Simulation summary

Compound; Case; Theory; Remark; Result
Si(100)-2×1 with the dangling bond of every dimer atom saturated by one Cl; etch step (*Si)2(*SiCl)SiCl + H2O(g) + H2O(g) → (*Si)2(*SiCl)Si(OH) + HCl(g) + H2O(g) (H2O replacing Cl, with a second H2O as the proton's relay), cell area 1.18 nm²; transition-state theory on rev-vdW-DF2//r²SCAN+rVV10; "r2SCAN+rVV10 missed its lab check on barriers; the products lie above the transition state"; "log base 10 of the per-second reaction rate constant of the adsorbed species at 25 °C 9.1; log base 10 of the per-second reaction rate constant of the adsorbed species at 250 °C 10.4; log base 10 of the per-second reaction rate constant of the adsorbed species at 600 °C 11.2"
OH-covered amorphous SiO2 (4.1 nm⁻²); etch step (*O)2SiF2 + HF(g) + HF(g) → (*O)SiF3 + *OH + HF(g) (HF breaking the Si-O back bond, with a second HF as the proton's relay), Si site with initial d(Si–F) = 1.58, 1.58 Å and d(Si–O) = 1.59, 1.61 Å, 1.45 nm² supercell; transition-state theory on ωB97M-V//r²SCAN+rVV10; "r2SCAN+rVV10 missed its lab check on barriers; one patch of a glass that a learned potential made; one site of one small amorphous model; the reference surface relaxed to a lower form; the surface is metastable, as it has a lower form"; "log10 of the kinetic constant in s⁻¹ for the adsorbed molecule passing over the barrier at 25 °C -2.8; log10 of the kinetic constant in s⁻¹ for the adsorbed molecule passing over the barrier at 250 °C 3.1; log10 of the kinetic constant in s⁻¹ for the adsorbed molecule passing over the barrier at 600 °C 6.2"